| crystal | case | method | remark | result |
|---|---|---|---|---|
| Pt(MeCp)Me3 adsorbed on Si(100)-(2×1), with one Cl on each dimer atom | not dissociated, surface concentration 0.85E14 cm-2 | r²SCAN+rVV10 | not checked against measurements | adsorption energy, negative when adsorption is favourable -0.52 eV |
| Al(CH3)2Cl/NiAl(110) adsorption system (Al/Ni-terminated, 12.8 Al/nm² preadsorbed) | A = 0.94 nm² | RPBE//rev-vdW-DF2 | the same calculation in rev-vdW-DF2 missed its lab check on clean surfaces | surface binding energy of the adsorbate, Eb (negative if bound) -0.49 eV; E_ads − E_ads(clean surface), positive if weaker -0.23 eV |
| CH3/Al3Sc(111) adsorption system (Al/Sc-terminated, 16.4 Al/nm² preadsorbed) | A = 1.16 nm² | optB88-vdW//rev-vdW-DF2 | the same calculation in rev-vdW-DF2 missed its lab check on clean surfaces; the surface itself rearranges | surface binding energy of the adsorbate, Eb (negative if bound) -2.73 eV; E_ads − E_ads(clean surface), positive if weaker -0.59 eV |
| HNMe2 adsorbed on Co(0001), with a full layer of H in fcc hollows | not dissociated, surface concentration 1.19E14 cm-2 | r²SCAN+rVV10 | not checked against measurements; at best metastable, as a reacted form is lower in r2SCAN+rVV10 | adsorption energy, negative when adsorption is favourable -0.51 eV |
| Al(CH3)2Cl adsorbed on Al/Co-terminated CoAl(110) | - | rev-vdW-DF2 | this method missed its lab check; some starts fell apart, so it may be short-lived | surface binding energy of the adsorbate, Eb (negative if bound) -1.55 eV; reaction energy to form it from solid aluminum and gaseous CH4, HCl and H2 -1.41 eV |
| BuPO3H2 adsorbed on bare TiN(100) | not dissociated, surface concentration 0.56E14 cm-2 | r²SCAN+rVV10 | this method missed its lab check; at best metastable, as a reacted form is lower in r2SCAN+rVV10 | adsorption energy, negative when adsorption is favourable -1.79 eV |
| MeSO3H adsorbed on amorphous Si3N4 with 4.3 NH2 and 4.3 NH per nm² | coverage 0.86 per nm², intact | r²SCAN+rVV10 | not checked against measurements; one small patch, and a learned potential made the glass; the surface is metastable, as it has a lower form; at best metastable, as a reacted form is lower in r2SCAN+rVV10 | adsorption energy, negative when adsorption is favourable -0.66 eV |
| EtOH adsorbed on bare α-MoO3(010) | not dissociated, surface concentration 0.77E14 cm-2 | RPBE-D3//r²SCAN+rVV10 | - | adsorption energy, negative when adsorption is favourable -0.29 eV |